First-principles data

We ran r²SCAN on Mn9Ag2IrN3 in P-3m1 (remark: doubtful: it includes the strain energy of another functional's geometry) and found that its enthalpy of mixing ΔH_mix from the Pm-3m end members Mn3IrN and Mn3AgN is -14.59 meV atom⁻¹.